[transition-state theory on rev-vdW-DF2 with r²SCAN+rVV10's prefactor] single Hf adatom on monolayer h-BN (remark: the same calculation in r2SCAN+rVV10 missed its lab check on barriers; only a scale, as the barrier is under 3 kT): adatom hop rate per path along the easy diffusion direction at 250 °C = 2e+11 s⁻¹, adatom hop rate per path along the easy diffusion direction at 400 °C = 3.5e+11 s⁻¹
[rev-vdW-DF2 on r²SCAN+rVV10 geometries] H-containing amorphous SiOCN (11 at.% H, simulated as Si40O40N18C10H14), reaction Si-C + HBr → Si-Br + H-C of one molecule with one Si-C bond, at one 1.84 Å bond picked as typical, with the attacked Si bonded to 1 O and 3 C, and the leaving C to 2 H and 2 Si at angles of 105°, 109° and 114° to the bond (remark: not checked against measurements; the glass is a bond-switching model): insertion energy of the intact molecule from the gas phase to a site beside the bond in the empty glass = -0.60 eV
[PBEsol on HSE06 geometries] m-HfO2, Tc substitutional on Hf, charge -1, spin 1, about C1 symmetry, nucleus: Hf with 7 O at 2.04 to 2.25 Å, 3.39 Å from the atom with the most spin: Voronoi spin population of the atom = 0.002 electrons
[LAK on r²SCAN geometries] F-43m GaSb host with germanium incorporated at 3.12% of the gallium lattice positions (5.5×10²⁰ cm⁻³), periodic array of neutral dopants, at the undoped r2SCAN+rVV10 lattice, no spin-orbit coupling (remark: not checked against measurements): VBM energy of the doped crystal relative to the pristine VBM, after alignment at the host cores = -0.035 eV, unfolded weight at the valence band edge E_v = 100 %, Ge contribution to the valence band maximum = 0.6 %, shift of the conduction band minimum on doping, referenced to the host atomic cores = -0.104 eV, unfolded spectral weight of the conduction band minimum = 96 %, projection of the CBM state onto Ge = 4.4 %
[r²SCAN+rVV10] Si(110), with one H on each top Si atom, etch step (*Si)(*SiH)2SiH + H2O(g) + H2O(g) → (*SiH)2SiH(OH) + *SiH + H2O(g) (H2O breaking the Si-Si back bond, with a second H2O as the proton's relay), 1.25 nm² cell (remark: the saddle covers only a later part of the step): Si-O distance at the transition state (a bond that the reaction forms) = 1.76 Å, O-H distance at the transition state (a bond that the reaction forms) = 1.16 Å, Si-H distance at the transition state (a bond that the reaction forms) = 2.78 Å, O···H distance in the TS, shorter of the two bonds that break = 0.98 Å, O-H bond length at the saddle point, longer of two broken bonds = 1.22 Å, scissile Si–Si bond length in the transition-state geometry = 3.83 Å
[RPBE//r²SCAN+rVV10] otherwise clean GaAs(111)B-2×2, reaction C(CH3)3* → H* + CH2C(CH3)2(g) (β-hydride elimination; the group's β H atom goes to the As atom that bore the alkyl) at two atoms of one trimer (As-C(CH3)3 and bare As), 1.66 nm² cell (remark: not checked against measurements; other bonds change too): kinetic barrier, largest minimum-to-TS energy rise = 1.14 eV, reverse reaction barrier relative to the adsorbed product state = 0.52 eV
[r2SCAN meta-GGA] InGaZnO4 (space group R3m) doped with 3.1×10²¹ cm⁻³ I on 6.25% of the O sites, crystal with Ga and Zn in separate layers, periodic array of neutral dopants, site beside 1 Ga and 3 Zn, at the undoped r2SCAN lattice (remark: not checked against measurements; the structure may be peculiar to so small a cell): average relative change in lattice parameter for an unconstrained cell = 2.619 %, c-axis lattice strain upon cell relaxation = 4.860 %, in-plane lattice strain (⊥ c) on relaxing the cell = 1.498 %, fractional lattice constant change divided by dopant number density = 8.54 Å3, theoretical ΔE_g from dopant-induced strain only = -0.360 eV
[PBEsol on HSE06 geometries] wurtzite aluminum nitride [P63mc], substitutional Y impurity at the Al site (YAl), charge +1, spin 1/2, about Cs symmetry, nucleus: Al with 4 N at 1.86 to 1.90 Å, 5.27 Å from the atom with the most spin, mean of 2 alike: ²⁷Al quadrupolar coupling constant = 2.35 MHz, Voronoi spin population of the atom = 0.000 electrons
[r2SCAN meta-GGA] hexagonal HfB2 (hafnium diboride) [P6/mmm], substitutional Y impurity at the Hf site (YHf), rich limits set by the pure elements or spontaneous vacancies, ignoring other compounds (remark: not checked against measurements; may not be converged with the cell's size): solution energy of Y under Hf-rich conditions, relative to bulk Y = 1.29 eV, solution energy of Y under B-rich conditions, relative to bulk Y = -1.92 eV
[ωB97X-D3(BJ)] gaseous W(PF3)4⁻, doublet, anion of: tetrakis(trifluorophosphine)tungsten: q_Hirshfeld(W) = -0.24 e, least positive Hirshfeld charge on one trifluorophosphine ligand = -0.21 e, most positive Hirshfeld charge on one trifluorophosphine ligand = -0.17 e, Hirshfeld spin density on W = 0.59, lowest Hirshfeld spin population on one trifluorophosphine ligand = 0.01, highest Hirshfeld spin population on one trifluorophosphine ligand = 0.20
[optB86b-vdW on r²SCAN geometries] ScAl [Pm-3m], In migration by the vacancy mechanism, starting from In on Sc's site and a vacancy of Sc, whose lowest pair has In moved to Al's site (remark: not checked against measurements; the whole cell distorts, so it may depend on the cell's size; an upper bound; activation energies built on it missed their lab check): 3D migration barrier = 1.56 eV, energy of the highest solute–vacancy exchange transition state above the lowest-energy solute–vacancy pair = 1.23 eV
[HSE06 hybrid DFT] chlorine substituting for oxygen in amorphous indium gallium zinc oxide (In:Ga:Zn = 2:3:1) (remark: a learned potential made the glass; not checked against measurements; the sites that gave a value needn't be typical): std. dev. of ΔE_r among sites (O vacancy filling, reactant ½Cl2, charge state +2 to +1, Fermi level at the CB minimum) = 0.50 eV
[r2SCAN meta-GGA] diffusion of the pair of substitutional Si and a vacancy on Ta sites along the (11-22) twin boundary in WC-type TaN (remark: not checked against measurements; not relaxed in its magnetic state): ΔE_seg (reference: same defect in bulk TaN, negative = segregation favored) = -3.57 eV
[optB88-vdW//rev-vdW-DF2] the reaction H2O* → OH* + H* on Mo(110) precovered with 1.7 C6H6 per nm², 1.75 nm² cell (remark: not checked against measurements): reaction energy for separately adsorbed reactants and products = -1.39 eV
[harmonic transition-state theory on optB88-vdW//rev-vdW-DF2] surface reaction Mo(NH2)(CO)4(ads) → Mo(CO)4(ads) + NH2(ads) on Mo/N-terminated β-Mo2N(001) (remark: the same calculation in rev-vdW-DF2 missed its lab check on barriers; a ligand is bound by another atom than usual): log₁₀ of the forward rate constant k_f (s⁻¹) at 200 °C = 5.0, log₁₀ of the forward rate constant k_f (s⁻¹) at 300 °C = 6.5, log₁₀ of the forward rate constant k_f (s⁻¹) at 400 °C = 7.6
[r2SCAN meta-GGA] amorphous oxide of In and Ga in the atomic ratio 3:1, O atom (bonded to 4 In; 3.80 Å from the defect) at an O vacancy (charge 0; the missing O was bonded to 4 In; nearest metals In at 1.7 Å, In at 2.2 Å, In at 2.4 Å, In at 2.8 Å and In at 3.3 Å) (remark: such values missed their lab check; a learned potential made the glass; it may ionize in a larger cell): oxygen-17 quadrupolar coupling C_Q = -2.67 MHz, quadrupolar asymmetry = 0.69
[DD-RSH-CAM] tetragonal PbTiO3 [P4mm], interstitial Ar (remark: the carriers may be the host's own; a lower state may be missing; the guest may have taken a host atom's site; this method missed its lab check on levels): E_ZPL (electron capture, initial charge +3) = 3.16 eV, reorganisation energy λ for electron capture by a centre of charge +3 = 0.96 eV, E_em (radiative e⁻ capture, initial charge +3) = 2.20 eV, emission linewidth at room temperature for electron capture by the +3 charge state = 0.73 eV
[PBEsol ΔSCF on r²SCAN+rVV10 geometries] amorphous Ta2O5 with 4.7 OH per nm², Cl atom (bonded to Hf; accepting an H bond from O; one of 3 alike) of intact adsorbed HfCl4, coverage 0.79 per nm² (remark: not checked against measurements; one small patch, and a learned potential made the glass; the surface is metastable, as it has a lower form): Cl 2p3/2 binding energy minus that of Cl bonded to Hf in gaseous HfCl4 = -3.05 eV
[r²SCAN ΔSCF] amorphous oxide of Ga and Zn in the atomic ratio 5:1, Ga atom (with a share of the trapped electrons; neighbours O at 1.86, 1.91 and 1.93 Å; nearest metal Ga at 2.54 Å; 3.04 Å from the defect) at interstitial H (charge -1; as a hydroxyl; nearest metals Ga at 2.3 Å, Ga at 2.3 Å, Zn at 3.0 Å, Ga at 3.0 Å and Ga at 3.1 Å) (remark: not checked against measurements; a learned potential made the glass; the structure isn't a minimum in HSE06; metals trap two of the electrons; without the cell's charged background, about 0.2 eV higher per unit of positive charge): Ga 2p BE shift vs. mean Ga BE of the defect-free film = -0.54 eV
[dielectric-dependent r²SCAN hybrid on r²SCAN geometries] cubic AlAs (aluminum arsenide) [F-43m], Be substituting for Al at the Al core of a 90° Shockley partial, Burgers vector 1/6⟨112⟩, line along ⟨110⟩, glide plane (111), core structure: glide set, with the double-period reconstruction, one defect per 16.1 Å of line (remark: the same calculation in r2SCAN missed its lab check in Si; includes the potential of a charged line, which depends on the cell): binding energy to the dislocation (positive = attractive) for a mid-gap Fermi level, charge state +1 at the core and -1 in the bulk = 0.84 eV
[r2SCAN meta-GGA] an extra Zn atom in amorphous SrTiO3, charge +2, mean over cells' lowest sites (remark: a learned potential made the glass): Q_B(Zn) = 1.27 e, total magnetic moment = 0.0 Bohr magnetons
[r²SCAN molecular dynamics] GaN(0001) with 75% of a monolayer of Cl, counted per top Ga atom, one impact of a neutral 5 eV H atom, incident along the normal, aimed at a point 0.1 Å from the highest Ga atom, on a line that passes 1.78 Å from Cl 1.8 Å above the top and 1.85 Å from Cl 1.8 Å above the top, slab at 0 K (remark: one trajectory, not a mean): kinetic energy of the remaining atoms at the end of the simulation (88 fs) = 0.08 eV, increase in potential energy at the end of the 88 fs run = 0.30 eV, heat carried away to the surrounding material via damping during the entire 88 fs simulation = 0.00 eV
[r²SCAN on HSE06 geometries] C [Fd-3m], Be on C's site next to Sn on C's site, charge +1, spin 1/2, about Cs symmetry, nucleus: Sn with 6 C at 1.97 to 2.28 Å and 1 Be at 2.08 Å, part of the defect, 2.0 Å from the atom with the most spin: Voronoi spin population of the atom = 0.018 electrons
[r²SCAN+rVV10//rev-vdW-DF2] the reaction Si3H8* → SiH3SiHSiH3* + H* on Co/Si-terminated CoSi(100) precovered with 0.6 iPr-dad per nm², 1.56 nm² cell, iPr-dad: 1,4-diisopropyl-1,4-diazabutadiene (remark: not checked against measurements; an adsorbate has partly split; an adsorbed state may be short-lived; it may split as it lands; the slab's lower magnetic state isn't used): reaction energy for separately adsorbed reactants and products = -0.66 eV